tetragonal WMoGeSi3 (P4mm); PET-OMat-S (machine-learned potential); volume per atom 14.0 Å³/atom